Calculated properties

underdense amorphous InGaZnO4 of density 4.75 g/cm³, O atom (bonded to 1 In, 1 Ga and 1 Zn; 3.02 Å from the defect) at an O vacancy (charge +2; the missing O was bonded to 1 In and 2 Ga; nearest metals In at 2.5 Å, Ga at 2.6 Å, Ga at 2.8 Å, Zn at 3.3 Å and Zn at 3.3 Å) by HSE06 on r²SCAN geometries (remark: such values missed their lab check; a learned potential made the glass) -> NQCC C_Q for ¹⁷O 4.97 MHz